First-principles data

crystal & system & method & remark & result \\
\hline
Cl-terminated (-111) surface of monoclinic HfO2 with 9.2 Cl atoms per nm² & top Hf atom (originally bonded to 4 O and 3 Cl) carrying 1 PEt3, in-plane supercell area: 1.31 nm2 & r²SCAN+rVV10 & a state may be metastable; includes the strain of a crowded layer & Bader charge on Hf 2.44 e; total Bader charge on the ligands 0.22 e; outward displacement of the Hf atom 2.81 angstrom; shortest Hf–surface bond length 2.07 angstrom; remaining back-bond count of the Hf atom to the surface 3 \\
reaction AlH(CH3)Cl* → AlHCl* + CH3* on Al-terminated γ-TiAl(110) & - & rev-vdW-DF2 & this method puts whole depositions too far uphill & reaction energy at infinite separation of the adsorbed species 0.41 eV \\
a bilayer of α-In2Se3 (fourfold side up) on α-In2Se3 (fourfold side down) sliding from AbBcA BaCcB to AbBcA CbAaC stacking & under a vertical pressure of 4 GPa, sites lettered from the bottom, anions in capitals & optB86b-vdW & not checked against measurements; a layer's own planes slip at some shifts, so it may keep its form only by symmetry & a (constrained to the monolayer lattice constant a_ML) 4.047 angstrom; change in the potential step ΔV = V(vacuum above) − V(vacuum below) -123.6 mV; switchable vertical polarization in 2D (half the absolute difference in areal dipole density between the two states) 0.547 pC/m \\
interstitial O atom in a symmetric Pt(111)/amorphous Al2O3/Pt(111) structure & 1.2 Å from the terminating plane of the electrode at interface 1, density per area 9.9×10¹³ cm⁻² & r2SCAN & one site in one model; only its sign was checked against measurements & electron barrier shift (positive for an increase in effective work function) 0.08 eV \\
amorphous In-Ga-O with In:Ga = 3:1 & O atom (neighbours Ga at 1.90 Å (which has 5 O), In at 2.10 Å (5 O), In at 2.20 Å (6 O), In at 2.32 Å (6 O)), no defects, quench #3 & HSE06 ΔSCF on r²SCAN geometries & not checked against measurements; a learned potential made the glass & oxygen 1s core-level binding energy minus its mean value in the film without defects 0.32 eV \\
gas-phase reaction TiCl3(NEt2) → TiHCl3 + EtN=CHMe & - & transition-state theory on r²SCAN-D4//PBE0-D3(BJ) & not checked against measurements; the saddle lies below the separated products & log10 k∞ (s⁻¹) at 200 °C -8.8; log10 k∞ (s⁻¹) at 300 °C -4.9; log10 k∞ (s⁻¹) at 400 °C -2.2 \\
the reaction N(CH3)3* → CH3N(CH2)CH3* + H* on Al-terminated Al3Ta(110) & - & harmonic transition-state theory on rev-vdW-DF2 & this method missed its lab check on barriers & decadic logarithm of the forward rate coefficient in s⁻¹ at 200 °C -1.8; decadic logarithm of the forward rate coefficient in s⁻¹ at 300 °C 0.8; decadic logarithm of the forward rate coefficient in s⁻¹ at 400 °C 2.5; log10 of the reactive sticking coefficient at 300 °C -7.2 \\
gas-phase dissociative ionization e⁻ + Ni(EtCp)H → Ni(EtCp) + H⁺ + 2 e⁻ & - & ωB97M-V//ωB97X-D3(BJ) & not checked against measurements & thermodynamic energy threshold E_thr at 0 K 16.28 eV \\
gaseous BCpCl2 & name: dichloro(cyclopentadienyl)borane & ωB97M-V//ωB97X-D3(BJ) & - & ΔE for cation relaxation from the neutral equilibrium structure -0.28 eV \\
methylated amorphous SiO2 with 2.8 Si-CH3/nm² and 1.4 OH/nm² (model of SiOCH) & reaction [C2H3O2]* + RuCp2 → C5H5* + [C2H3O2]Ru(C5H5) (RuCp2 = bis(cyclopentadienyl)ruthenium) at a full inhibitor layer of acetic acid (bound by AcOH + OH* → C2H3O2* + H2O; 0.7 per nm²), 10 Pa gas pressure, 1.45 nm² cell & transition-state theory on optB88-vdW//r²SCAN+rVV10 & not checked against measurements; a higher saddle may lie on the way; from a constrained structure, not a true saddle; one patch of a glass that a learned potential made; the by-product is still bonded; the slab may have a lower form; with estimated vibrations & log10 of the net rate per site in s⁻¹ at 150 °C, for this reaction in the absence of competing ones -33.3; log10 of the net rate per site in s⁻¹ at 250 °C, for this reaction in the absence of competing ones -27.0; log10 of the net rate per site in s⁻¹ at 350 °C, for this reaction in the absence of competing ones -22.7 \\
product complex of the gas-phase reaction Al(CH3CH(CH3)O)(CH3)2 + HOSiH2OSiH2OH → Al(OSiH2OSiH2OH)(CH3)2 + CH3CH(CH3)OH & singlet; path: proton relay through the neighboring OH; second reactant: a molecular model of a pair of neighbouring silanols; surface modeled: silica & PBE0-D3(BJ)//ωB97X-D3(BJ) & not checked against measurements & relative enthalpy ΔH at 298 K (isolated reactants taken as zero) -159.8 kJ mol⁻¹ \\
gas-phase reaction SiMe3Et → SiHMe3 + C2H4 & - & transition-state theory on CCSD(T)//PBE0-D3(BJ) & not checked against measurements & log10 k∞ (s⁻¹) at 200 °C -29.5; log10 k∞ (s⁻¹) at 300 °C -22.1; log10 k∞ (s⁻¹) at 400 °C -16.9 \\